Sr3Mg3N2Sb2 (Fmmm) was studied in r2SCAN meta-GGA, where its theoretical E_g equals 0.00 eV. In4B2As3Sb3 (P3m1) (on the lattice of Ga4B2As3Sb3) was studied in sX-LDA, where its theoretical E_g equals 0.00 eV. Within HSE06 hybrid DFT, Cu2CdGeSSe3 (Cm) is found to have a theoretical E_g of 1.08 eV. Within TASK, Ir2In2B (Immm) (at 3 GPa) is found to have a theoretical E_g of 0.00 eV. Within HSE06 hybrid DFT, MgSnO3 (magnesium tin oxide) (Cmcm) is found to have a theoretical E_g of 3.76 eV. As measured, MgSnO3 (phase not stated) has an optical gap of 3.38 eV (film, direct allowed, spray-deposited from 1:1 Mg:Sn solution, annealed at 500 C, Tauc plot). the In-Ga-Zn compound InGa2Zn (Pmmm) was studied in r2SCAN meta-GGA, where its theoretical E_g equals 0.00 eV. Within r²SCAN+SOC, CdN6 (cadmium nitride) (C2) (-2.4% uniaxial strain parallel to [100]) is found to have a theoretical E_g of 2.64 eV. the Ba-Ni compound BaNi3 (R-3m) (-2% uniaxial strain parallel to [0001]) was studied in HSE06 hybrid DFT, where its theoretical E_g equals 0.00 eV. Within DFT-LDA, Rb2KTlCl4 (rubidium potassium thallium chloride) (P2/m) (keeping the Rb2KTlBr4 lattice) is found to have a theoretical E_g of 3.80 eV. Within HSEsol, Li2GaScO4 (I-4) (on the lattice of Li2GaAlO4) is found to have a theoretical E_g of 6.33 eV. Within r2SCAN meta-GGA, B7P2As3Sb2 (R3m) ((11-20)-plane biaxial strain: +1.2%) is found to have a theoretical E_g of 0.43 eV. Within rVV10, V2SnWS8 (vanadium tin tungsten sulfide) (Pmm2) is found to have a theoretical E_g of 0.00 eV.